DFT results

We ran DD-PBE0 on HSE06 geometries on Si on B's site next to a vacancy of B in h-BN (space group P63/mmc) (at the measured lattice, charge -3, spin 1/2, about C1 symmetry, nucleus: N with 2 B at 1.44 to 1.57 Å and 1 Si at 1.69 Å, part of the defect, 1.69 Å from the atom with the most spin) and found that its a_iso(¹⁴N) is 24.9 MHz, its ¹⁴N anisotropic hyperfine constant b (A∥ = a + 2b) is 4.29 MHz, its ¹⁴N quadrupole coupling constant e²qQ/h is -3.33 MHz and its ∫(ρ↑ − ρ↓) dV over the atom's Voronoi cell is 0.075 electrons.
We ran r2SCAN on HSE06 geometries on the (Y_Al–V_Al) defect complex in aluminum nitride (AlN) (charge 0, spin 3/2, about Cs symmetry, nucleus: N with 3 Al at 1.87 to 1.89 Å, with the most spin, mean of 2 alike) (remark: in a test radical the isotropic part was over 25% off the all-electron value) and found that its a_iso(¹⁴N) is 16.9 MHz and its ¹⁴N anisotropic hyperfine constant b (A∥ = a + 2b) is 12.0 MHz.
When Al on Ga's site next to Be on Ga's site in wurtzite GaN (space group P63mc) (charge 0, spin 1/2, about Cs symmetry, nucleus: N with 1 Al at 1.90 Å and 3 Ga at 1.96 Å, 2.91 Å from the atom with the most spin) is calculated with r2SCAN on HSE06 geometries (remark: in a test radical the isotropic part was over 25% off the all-electron value), the a_iso(¹⁴N) is 4.87 MHz and the ¹⁴N anisotropic hyperfine constant b (A∥ = a + 2b) is 2.66 MHz.